## Au [Fm-3m], In on Au's site at the 1/2⟨110⟩ 60° dislocation, Burgers vector 1/2⟨110⟩, line along ⟨110⟩, glide plane (111), one defect per 8.7 Å of line
GGA-PBEsol results
distance from In to its nearest atom (in the bulk): 2.89 Å
Löwdin charge of In (in the bulk): -1.05 e

## zinc(II) selenide (ZnSe) [#216], In substituting for Zn at the Se core of a 30° Shockley partial, dislocation with b = 1/6⟨112⟩ and u = ⟨110⟩ on the (111) slip plane, lowest-energy core found, one defect per 16.0 Å of dislocation
r²SCAN results
distance from In to its nearest atom (in the bulk, charge +1): 2.59 Å
Löwdin charge of In (in the bulk, charge +1): 0.41 e